polar orthorhombic (Pca21) ZrO2 with Sc on 6.25% of the cation sites and compensating vacancies on 1.56% of the O sites ((111) film at +2% biaxial strain, one quasi-random Zr30Sc2O63 cell, single domain, axis 1 the long one and 3 along the polarization as counted from fluorite) was studied in DFT-LDA (remark: not checked against measurements), where its elastic constant C44 equals 71 GPa, its elastic constant C55 equals 64 GPa and its elastic constant C66 equals 98 GPa.